Simulation summary

* CoNiAl₂ [P4/mmm], constrained to the CoNiZn₂ lattice: LDA magnetization M 0.00 Bohr magnetons per atom
* NaRuF6 [R-3], +1% biaxial strain in the (0001) plane: LDA magnetization M 0.38 Bohr magnetons per atom